Calculated properties

Rb2CdF2I2 in I4/mmm by DFT (PBEsol) => elastic constant C33 20.88 GPa, elastic constant C44 3.90 GPa, Poisson's ratio (Hill average) 0.281, longitudinal speed of sound in a polycrystal 2.435 km/s, transverse speed of sound in a polycrystal 1.345 km/s, elastic Debye temperature 147.0 K
AgAuGa<sub>2</sub>Te<sub>4</sub> in P1 by DFT (PBEsol) (remark: doubtful: the cell and its end members may not have kept one structure) => energy of mixing from AuGaTe2 and AgGaTe2 in the P1 structure 7.254 meV/atom
chalcopyrite cadmium silicon diarsenide in I-42d by DFT (PBEsol) => volume 23.7 Å³/atom
BrCl<sub>3</sub>In<sub>2</sub>Se in Fmm2 by DFT (PBEsol) => electron effective mass 0.75 m_e
Ag<sub>2</sub>CuPSe<sub>4</sub> in I-4 by HSE06 hybrid DFT => formation energy -0.23 eV/atom
AlMn<sub>2</sub>Si<sub>2</sub> in P-3m1 by RPA@PBEsol (remark: not the ground state; doubtful: it includes the strain energy of another functional's geometry) => formation energy -0.12 eV/atom
C40 vanadium disilicide, +2.4% [11-20] uniaxial strain by CHGNet 0.3.0 (machine-learned potential) (remark: without LO-TO splitting) => highest zone-center phonon 316 cm-1
AlBGaP<sub>3</sub> in Imm2, in the unit cell of GaAlBAs<sub>3</sub> by HSE06 hybrid DFT => calculated smallest direct gap 1.785 eV
K5BrI4 in I4/mmm by r2SCAN meta-GGA (remark: without LO-TO splitting) => highest zone-center phonon 140 cm-1
Na<sub>2</sub>O<sub>8</sub>PbSe<sub>2</sub> in R-3m by DFT (PBEsol) => hole mass (harmonic mean over directions) 2.059 m_e, shear modulus (Hill average) 7.53 GPa, Young's modulus (Hill average) 21.42 GPa, elastic constant C11 67.98 GPa, elastic constant C12 37.62 GPa
Cl<sub>6</sub>CrW in R-3 by r2SCAN meta-GGA (remark: not the ground state; doubtful: the run may have ended in a false, metastable or unconverged electronic or spin state) => density of states within about 0.4 eV of the Fermi level 0.777 states/eV per atom, spin polarisation near the Fermi level -10.31 %, largest spin moment on one atom 3.403 μB
In5AsSb4 in I-4m2 by DFT (PBEsol) => formation energy -0.08 eV/atom
Cu<sub>8</sub>Ir in I4/mmm by r2SCAN+rVV10 => calculated band gap 0.00 eV
AlLa<sub>2</sub>Pb in Amm2 by TPSS (remark: doubtful: it includes the strain energy of another functional's geometry) => formation energy -0.45 eV/atom
InMgPt<sub>2</sub> in I4/mmm, biaxially strained by -1.5% in the (001) plane by DFT (PBEsol) (remark: without LO-TO splitting) => highest zone-center phonon 299 cm-1
Sc6O in P-31m, at 1 GPa by MACE-MPA-0 (machine-learned potential) => lowest optical phonon at the zone centre (negative if imaginary) 145.5 cm⁻¹